Relaxed structures from a DFT study of Au on Mg's site in MgO (Fm-3m)

They can include metastable forms, forms that only their symmetry keeps from distorting, and reference structures, such as a clean host or a free molecule. Many lattices were held, and may come from another functional. Learned potentials proposed many of the starting structures, and made any amorphous part.

A supercell with the defect (1 Au, 79 Mg and 80 O atoms, charge +1, net moment 2 μB), relaxed in HSE06:
160
Lattice="4.2038 8.4076 -8.4076 8.4076 8.4076 4.2038 8.4076 -8.4076 4.2038" pbc="T T T"
Mg 4.203 6.272 -6.272
O 6.297 6.314 -6.315
Mg 6.338 8.408 -6.272
O 8.402 2.102 -4.205
Mg 10.476 2.136 -4.204
O 2.102 4.204 -4.204
Mg 4.202 4.197 -4.197
O 6.302 4.206 -4.205
Mg 8.4 4.21 -4.205
O 10.509 4.21 -4.205
O 4.203 6.305 -4.198
Mg 6.306 6.303 -4.197
O 8.404 6.307 -4.207
Mg 10.506 6.312 -4.205
O 6.303 8.408 -4.199
Mg 8.413 8.408 -4.199
O 10.509 8.408 -4.204
O 8.404 10.508 -4.207
Mg 10.506 10.503 -4.205
O 10.509 12.605 -4.205
Mg 6.306 0 -2.102
O 8.403 0 -2.104
Mg 10.476 0 -2.069
O 2.093 2.094 -2.093
Mg 4.21 2.104 -2.102
O 6.306 2.102 -2.102
Mg 8.401 2.104 -2.102
O 10.518 2.094 -2.111
Mg 12.611 2.136 -2.069
O 14.704 2.093 -2.111
O 4.202 4.201 -2.098
Mg 6.306 4.204 -2.102
O 8.409 4.201 -2.105
Mg 10.507 4.211 -2.101
O 12.611 4.21 -2.101
Mg 14.714 4.211 -2.099
O 6.306 6.305 -2.102
Mg 8.408 6.301 -2.108
O 10.509 6.307 -2.104
Mg 12.611 6.312 -2.098
O 14.711 6.307 -2.101
Mg 16.808 6.304 -2.104
Mg 6.306 8.408 -2.102
O 8.408 8.408 -2.11
Mg 10.514 8.408 -2.108
O 12.611 8.408 -2.101
Mg 14.707 8.408 -2.107
O 16.81 8.407 -2.102
Mg 8.408 10.514 -2.108
O 10.509 10.508 -2.104
Mg 12.611 10.503 -2.098
O 14.711 10.508 -2.101
Mg 16.808 10.511 -2.104
Mg 10.507 12.604 -2.101
O 12.61 12.605 -2.102
Mg 14.714 12.604 -2.1
O 12.611 0 -2.034
Mg 8.41 8.408 -0.052
Mg 6.312 -2.107 0
O 8.411 -2.101 -0.004
Mg 10.507 -2.104 0.007
Au 0 0 0
O 2.17 0 0
Mg 4.256 0 0.002
O 6.314 0 0
Mg 8.403 0 0.005
O 10.51 0 0.005
Mg 2.136 2.136 0
O 4.21 2.102 0.001
Mg 6.312 2.107 0
O 8.411 2.101 -0.004
Mg 10.507 2.104 0.007
O 12.61 2.102 0.006
Mg 14.713 2.104 0.006
Mg 4.211 4.21 0.001
O 6.309 4.206 0.001
Mg 8.409 4.197 -0.007
O 10.509 4.204 0
Mg 12.611 4.21 0.007
O 14.71 4.201 -0.001
Mg 16.808 4.197 -0.001
Mg 6.306 6.303 -0.006
O 8.409 6.305 -0.006
Mg 10.512 6.304 -0.007
O 12.608 6.307 0.004
Mg 14.707 6.301 0
O 16.809 6.305 -0.001
Mg 18.884 6.271 -0.001
O 10.509 8.408 -0.005
Mg 12.616 8.408 -0.005
O 14.705 8.408 0
Mg 16.764 8.408 -0.002
O 18.849 8.407 -0.001
Mg 10.512 10.511 -0.007
O 12.608 10.508 0.004
Mg 14.707 10.514 0
Mg 12.609 0 0.052
O 8.408 8.408 2.034
O 4.204 -4.204 2.102
Mg 6.305 -4.197 2.1
O 8.409 -4.198 2.102
Mg 10.512 -4.197 2.101
Mg 4.21 -2.104 2.104
O 6.307 -2.101 2.101
Mg 8.408 -2.095 2.098
O 10.51 -2.101 2.104
Mg 12.611 -2.107 2.108
O 4.208 0 2.102
Mg 6.312 0 2.107
O 8.408 0 2.101
Mg 10.505 0 2.108
O 12.611 0 2.11
Mg 4.211 2.104 2.104
O 6.307 2.101 2.101
Mg 8.408 2.095 2.098
O 10.51 2.101 2.104
Mg 12.611 2.107 2.108
O 14.713 2.102 2.102
O 4.204 4.204 2.102
Mg 6.305 4.197 2.099
O 8.409 4.197 2.102
Mg 10.512 4.197 2.101
O 12.61 4.206 2.105
Mg 14.713 4.204 2.102
O 16.817 4.206 2.098
O 6.315 6.314 2.111
Mg 8.408 6.271 2.068
O 10.501 6.314 2.111
Mg 12.618 6.303 2.102
O 14.713 6.305 2.102
Mg 16.809 6.303 2.102
O 18.926 6.314 2.092
Mg 10.543 8.408 2.069
O 12.616 8.408 2.104
O 8.407 -6.238 4.204
Mg 8.408 -4.15 4.204
O 10.51 -4.198 4.205
O 8.408 -2.093 4.204
Mg 10.513 -2.095 4.205
O 12.615 -2.101 4.207
Mg 8.408 0 4.204
O 10.51 0 4.204
Mg 12.606 0 4.2
O 14.716 0 4.199
O 8.408 2.094 4.204
Mg 10.513 2.095 4.205
O 12.615 2.1 4.207
Mg 14.713 2.104 4.197
O 16.816 2.102 4.198
Mg 8.408 4.151 4.204
O 10.51 4.198 4.205
Mg 12.618 4.197 4.205
O 14.717 4.201 4.205
Mg 16.816 4.21 4.196
O 8.408 6.237 4.204
Mg 10.543 6.272 4.204
O 12.617 6.305 4.205
Mg 14.681 0 6.272
O 14.722 2.094 6.314
Mg 16.816 2.136 6.272

A supercell with the defect (1 Au, 79 Mg and 80 O atoms, charge +1), relaxed in HSE06:
160
Lattice="4.2038 8.4076 -8.4076 8.4076 8.4076 4.2038 8.4076 -8.4076 4.2038" pbc="T T T"
Mg 4.201 6.278 -6.276
O 6.304 6.322 -6.32
Mg 6.396 8.408 -6.328
O 8.462 8.407 -6.277
O 8.354 2.131 -4.206
Mg 10.419 2.08 -4.204
O 2.102 4.204 -4.204
Mg 4.199 4.207 -4.201
O 6.29 4.225 -4.21
Mg 8.393 4.211 -4.206
O 10.518 4.183 -4.203
O 4.199 6.325 -4.215
Mg 6.31 6.314 -4.207
O 8.411 6.304 -4.205
Mg 10.511 6.306 -4.202
O 6.296 8.408 -4.222
Mg 8.424 8.408 -4.201
O 10.521 8.408 -4.195
O 8.411 10.511 -4.204
Mg 10.511 10.51 -4.202
O 10.518 12.632 -4.203
O 12.608 0 -2.166
Mg 6.306 0 -2.102
O 8.36 0 -2.079
Mg 10.419 0 -2.125
O 2.104 2.089 -2.089
Mg 4.228 2.109 -2.102
O 6.306 2.116 -2.102
Mg 8.384 2.109 -2.102
O 10.507 2.089 -2.115
Mg 12.609 2.129 -2.072
O 14.712 2.085 -2.116
O 4.204 4.212 -2.104
Mg 6.306 4.216 -2.102
O 8.407 4.212 -2.1
Mg 10.501 4.202 -2.105
O 12.606 4.186 -2.118
Mg 14.716 4.195 -2.108
O 6.306 6.316 -2.102
Mg 8.409 6.305 -2.107
O 10.51 6.303 -2.101
Mg 12.607 6.305 -2.101
O 14.696 6.294 -2.11
Mg 16.787 6.302 -2.105
Mg 6.306 8.408 -2.102
O 8.409 8.408 -2.108
Mg 10.517 8.408 -2.105
O 12.604 8.408 -2.101
Mg 14.69 8.408 -2.117
Mg 8.409 10.511 -2.107
O 10.51 10.512 -2.101
Mg 12.608 10.51 -2.101
O 14.696 10.521 -2.11
Mg 16.787 10.514 -2.104
Mg 10.501 12.613 -2.105
O 12.606 12.629 -2.118
Mg 14.715 12.62 -2.108
Mg 6.325 -2.121 0.004
O 8.413 -2.112 0.002
Mg 10.501 -2.1 -0.001
Au 0 0 0
O 2.392 0 0.001
Mg 4.323 0 0.005
O 6.335 0 0.011
Mg 8.401 0 0.005
O 10.517 0 -0.017
Mg 12.608 0 0.046
Mg 2.193 2.079 0.001
O 4.257 2.131 0.003
Mg 6.326 2.121 0.005
O 8.413 2.112 0.003
Mg 10.501 2.1 -0.001
O 12.607 2.082 -0.011
Mg 14.718 2.093 -0.003
Mg 4.218 4.211 0.002
O 6.321 4.225 0.007
Mg 8.412 4.207 -0.003
O 10.509 4.204 0
Mg 12.607 4.2 0.003
O 14.698 4.183 -0.007
Mg 16.801 4.197 -0.002
Mg 6.301 6.314 0.004
O 8.412 6.325 0.011
Mg 10.518 6.307 0.001
O 12.606 6.296 -0.002
Mg 14.693 6.286 -0.005
O 16.762 6.276 -0.003
Mg 18.826 6.328 -0.001
Mg 8.411 8.408 -0.046
O 10.502 8.408 0.017
Mg 12.618 8.408 -0.005
O 14.684 8.408 -0.011
Mg 16.696 8.408 -0.005
O 18.627 8.408 -0.001
Mg 10.518 10.508 0.001
O 12.606 10.52 -0.003
Mg 14.694 10.529 -0.004
O 4.204 -4.204 2.102
Mg 6.304 -4.212 2.108
O 8.413 -4.221 2.118
Mg 10.518 -4.206 2.105
Mg 4.232 -2.106 2.104
O 6.323 -2.113 2.11
Mg 8.411 -2.102 2.101
O 10.509 -2.104 2.101
Mg 12.61 -2.103 2.107
Mg 6.329 0 2.117
O 8.415 0 2.101
Mg 10.502 0 2.105
O 12.61 0 2.108
Mg 4.232 2.106 2.105
O 6.323 2.113 2.11
Mg 8.411 2.102 2.101
O 10.509 2.104 2.101
Mg 12.609 2.103 2.107
O 14.713 2.091 2.102
O 4.204 4.204 2.102
Mg 6.303 4.213 2.107
O 8.413 4.221 2.118
Mg 10.518 4.206 2.105
O 12.611 4.196 2.1
Mg 14.713 4.192 2.102
O 16.815 4.196 2.104
O 6.307 6.322 2.116
Mg 8.41 6.278 2.072
O 10.512 6.319 2.115
Mg 12.635 6.299 2.102
O 14.713 6.291 2.102
Mg 16.791 6.299 2.102
O 18.915 6.319 2.089
Mg 10.6 8.408 2.125
O 12.659 8.408 2.079
O 8.411 8.408 2.166
O 8.408 -6.372 4.204
Mg 8.408 -4.163 4.204
O 10.501 -4.225 4.203
O 8.407 -2.103 4.204
Mg 10.508 -2.102 4.202
O 12.608 -2.103 4.205
Mg 8.408 0 4.204
O 10.498 0 4.195
Mg 12.595 0 4.201
O 14.723 0 4.222
O 8.408 2.103 4.204
Mg 10.508 2.102 4.202
O 12.608 2.103 4.205
Mg 14.709 2.093 4.207
O 16.82 2.082 4.215
Mg 8.407 4.163 4.204
O 10.5 4.225 4.203
Mg 12.626 4.197 4.206
O 14.729 4.183 4.211
Mg 16.82 4.2 4.201
Mg 10.6 6.328 4.204
O 12.664 6.276 4.206
O 8.408 6.371 4.203
O 12.557 0 6.277
Mg 14.624 0 6.328
O 14.714 2.085 6.32
Mg 16.818 2.13 6.276
